r2SCAN+D3(BJ) run on rhombohedral Rb2K2HgP2 (space group R-3m, no. 166), Sb-on-P substitution (Sb_P), 1-in-8 replacement finished: calculated widest gap near the Fermi level = 1.145 eV, calculated gap between filled and empty levels = 1.145 eV
vdW-DF2 run on Zr3Mn3Ge2Si, thin film exposing the (10-10) face, thickness t ≈ 11 Å (ordered-cell indices) finished: density of states within about 0.2 eV of the Fermi level = 0.853 states/eV per atom, spin polarisation near the Fermi level = -15.26 %, largest spin moment on one atom = 2.925 μB
optPBE-vdW run on orthorhombic VCoSi (space group Pnma, no. 62), (001) surface, film 6.8 angstroms in thickness (remark: doubtful: it includes the strain energy of another functional's geometry) finished: surface energy = 2.92 J/m²
r2SCAN run on orthorhombic Ti4FeNi (space group Cmmm, no. 65) finished: density of states within about 0.2 eV of the Fermi level = 1.002 states/eV per atom
HSE03 run on tetragonal Ti5Se4 (space group I4/m, no. 87), (110) surface, film 20.3 angstroms in thickness (remark: doubtful: it includes the strain energy of another functional's geometry) finished: surface energy = 0.54 J/m²
PBEsol run on super-Cmcm InSb, Mn-on-In substitution (Mn_In) (site 2 of 2), 1-in-12 replacement (remark: doubtful) finished: substitution energy = 1.06 eV
r2SCAN+SOC run on tetragonal MgAg2Cu (space group I-4m2, no. 119) finished: density of states within about 0.4 eV of the Fermi level = 0.278 states/eV per atom
r2SCAN+D3(BJ)-ATM run on hexagonal MgYPd (space group P-62m, no. 189), (10-10) surface, film 19.2 angstroms in thickness finished: surface energy = 1.37 J/m²
HSE06 run on Ti2NiAl (space group I4/mmm), (100) surface, 10.3 Å film finished: calculated band gap = 0.00 eV
r2SCAN run on CsRbH2Br4 (space group I422) finished: shear modulus (Hill average) = 5.29 GPa, Young's modulus (Hill average) = 13.79 GPa, elastic constant C11 = 19.50 GPa, elastic constant C12 = 11.34 GPa, elastic constant C13 = 7.71 GPa, elastic constant C33 = 14.74 GPa
mBJ run on monoclinic NaP3O8 (space group C2/m, no. 12) finished: calculated band gap = 6.73 eV
r2SCAN run on tetragonal Sc3ZnGa2 (space group P4/mmm, no. 123) finished: lattice constant a = 3.314 Å, lattice constant c = 10.13 Å
rVV10 run on TaNbSn2S4Se4 (space group P-1) finished: density of states within about 0.4 eV of the Fermi level = 0.377 states/eV per atom, shear modulus (Hill average) = 21.09 GPa, Young's modulus (Hill average) = 53.08 GPa, highest zone-centre vibration of the computed cell = 306.9 cm⁻¹, Poisson's ratio (Hill average) = 0.258
r2SCAN+SOC run on tetragonal ordered TaW0.5Mo1.5N2 (space group P4mm, no. 99), (110) surface, film 6.4 angstroms in thickness finished: work function = 3.61 eV
HSE06 run on InSb3Se6 (space group P21/m), (010) surface, 6.1 Å film (remark: doubtful) finished: electron affinity = 4.27 eV
r2SCAN run on tetragonal NiCuIn4 (space group P4/mmm, no. 123), (101) surface, film 7.1 angstroms in thickness finished: surface energy = 0.90 J/m²